[DFT-HSE06] Si, Fe at a substitutional site, charge 0, spin 2, about Cs symmetry, nucleus: Si with 3 Si at 2.34 to 2.35 Å and 1 Fe at 2.39 Å, 2.39 Å from the atom with the most spin: N↑ − N↓ in the atom's Voronoi cell = 0.121 electrons, site-projected net spin of s character (PAW sphere) = 0.005 electrons, l = 1 component of the spin population in the atom's PAW sphere = 0.029 electrons, N_d↑ − N_d↓ in the atom's PAW sphere = 0.003 electrons